According to rev-vdW-DF2, HfMoTe4 in P-6m2 (remark: doubtful) has a c-axis length of 13.96 Å.